Calculations on substitutional Ni on the La site in hexagonal lanthanum(III) oxide in P-3m1 (net magnetization 3 μB (q = 0), 2 μB (q = -1)) with hybrid DFT (HSE06) (remark: the carrier changes its orbital on the way; the host also self-traps holes; from an extrapolated curve; such barriers missed their lab check, and real ones can be far lower) yield a classical hole capture barrier at charge -1 from the configuration coordinate diagram of 0.03 eV.

With DD-r2SCAN, we obtain for a pair made of a substitutional N dopant and an interstitial C atom in silicon (Si) (net magnetization 1 μB (q = 0), 0 μB (q = -1)) (remark: such barriers missed their lab check, and real ones can be far lower) a classical activation energy for electron capture at charge 0, from the CC diagram of 0.00 eV, a Marcus barrier height for electron trapping at the defect with charge 0 of 0.00 eV and a Marcus barrier for hole capture in charge state -1 of 1.05 eV.

With HISS, we obtain for a pair made of substitutional F on the O site and an interstitial H atom in α-aluminium oxide in R-3c (net magnetization 1 μB (q = -1), 0 μB (q = -2), metastable geometry for q = -1) (remark: one charge is never the lowest (negative U); it has rearranged away from the named sites; such barriers missed their lab check, and real ones can be far lower) a classical activation energy for electron capture at charge -1, from the CC diagram of 0.07 eV and a Marcus barrier height for electron trapping at the defect with charge -1 of 0.06 eV.

With HISS, we obtain for a pair made of an O-site vacancy and an interstitial H atom in ordered Hf0.5Zr0.5O2 in Pc (on the O sublattice with 2 Hf and 1 Zr neighbours, average bond length 2.11 Å, total magnetization 0 μB for q = +3 and 1 μB for q = +2) (remark: one charge is never the lowest (negative U); the pair isn't bound at some charges; from an extrapolated curve; such barriers missed their lab check, and real ones can be far lower) a classical activation energy for electron capture at charge +3, from the CC diagram of 0.16 eV.

With DFT (r2SCAN), we obtain for a pair made of substitutional Ti on the Hf site and an interstitial Li atom in monoclinic hafnium dioxide in P2_1/c (net magnetization 1 μB (q = +2), 0 μB (q = +1)) (remark: the same atoms are lower as another defect; one charge would lose its carrier to a band; the host also self-traps holes; from an extrapolated curve; such barriers missed their lab check, and real ones can be far lower) a classical hole capture barrier at charge +1 from the configuration coordinate diagram of 0.40 eV and a Marcus barrier for hole capture in charge state +1 of 0.41 eV.

With HISS, we obtain for a pair made of substitutional Al on the Si site and a Si-site vacancy in 4H-silicon carbide (h and k Si sites, moment 1 μB for q = 0 and 2 μB for q = -1, metastable structure for q = 0) (remark: the same atoms are lower as another defect; may be a broken-symmetry spin state; the spin is unsure; the pair isn't bound at some charges; from an extrapolated curve; such barriers missed their lab check, and real ones can be far lower) a classical hole capture barrier at charge -1 from the configuration coordinate diagram of 0.09 eV.

With HISS, we obtain for substitutional Cu on the Ti site in anatase titania in I4_1/amd (net magnetization 5 μB (q = +2), 4 μB (q = +1)) (remark: the same atoms are lower as another defect; a lower electronic state was found; a real capture probably passes through an excited state; the host also self-traps holes; such barriers missed their lab check, and real ones can be far lower) a classical hole capture barrier at charge +1 from the configuration coordinate diagram of 0.00 eV and a Marcus barrier for hole capture in charge state +1 of 0.00 eV.

With HISS, we obtain for a native Te interstitial in cadmium telluride (CdTe) (net magnetization 0 μB (q = +2), 1 μB (q = +1)) (remark: the same atoms are lower as another defect; one vibration describes it poorly; from an extrapolated curve; such barriers missed their lab check, and real ones can be far lower) a classical activation energy for electron capture at charge +2, from the CC diagram of 0.02 eV, a Marcus barrier height for electron trapping at the defect with charge +2 of 0.05 eV and a Marcus barrier for hole capture in charge state +1 of 0.20 eV.

Calculations on substitutional As on the O site in zinc(II) oxide (ZnO) (net magnetization 1 μB (q = +2), 2 μB (q = +1), metastable geometry for q = +2) with hybrid DFT (HSE06) (remark: one charge is never the lowest (negative U); a lower electronic state was found; from an extrapolated curve; such barriers missed their lab check, and real ones can be far lower) yield a classical activation energy for electron capture at charge +2, from the CC diagram of 1.24 eV.

With hybrid DFT (HSE06), we obtain for substitutional Ba on the Zr site in monoclinic zirconium oxide in P2_1/c (net magnetization 1 μB (q = -1), 0 μB (q = -2)) (remark: one charge is never the lowest (negative U); the host also self-traps holes; from an extrapolated curve; such barriers missed their lab check, and real ones can be far lower) a classical hole capture barrier at charge -2 from the configuration coordinate diagram of 0.02 eV.

Calculations on substitutional Se on the O site in bixbyite indium sesquioxide (net magnetization 0 μB (q = +6), 1 μB (q = +5)) with DD-r2SCAN (remark: it has rearranged away from the named sites; one charge is never the lowest (negative U); an unsure charge correction; one vibration describes it poorly; the host also self-traps holes; such barriers missed their lab check, and real ones can be far lower) yield a classical hole capture barrier at charge +5 from the configuration coordinate diagram of 0.56 eV.

With DD-r2SCAN, we obtain for substitutional Se on the O site in beta-gallia in C2/m (O site type: 3 × Ga at mean 1.91 Å, spin polarization 1 μB at q = +1 and 0 μB at q = 0) (remark: one charge is never the lowest (negative U); such barriers missed their lab check, and real ones can be far lower) a classical activation energy for electron capture at charge +1, from the CC diagram of 1.26 eV and a Marcus barrier height for electron trapping at the defect with charge +1 of 1.36 eV.